Computed values

| crystal | symmetry | system | theory | work function [eV] |
|---|---|---|---|---|
| orthorhombic VTaP2(100) slab | Imm2, orthorhombic | 9.6 Å thin film | DFT-PBEsol | 4.77 |